Simulation summary

At the RPBE level, one Cu adatom on Cu(100) with substitutional In at x = 0.25 in the first atomic layer (remark: not checked against measurements; the adatom is metastable, as it's lower once it enters or rearranges the surface; the added element's arrangement is assumed) shows a hopping diffusion barrier in the easiest direction of 0.424 eV and a barrier for exchange with a surface atom of 0.241 eV.
According to LAK on r²SCAN geometries, an O atom (bonded to 4 In at 2.20 to 2.51 Å) in amorphous In-Ga-Zn oxide (In:Ga:Zn = 3:1:1) (defect-free, quenched sample 2) (remark: such values missed their lab check; a learned potential made the glass) has a quadrupole coupling C_Q of ¹⁷O of 1.26 MHz.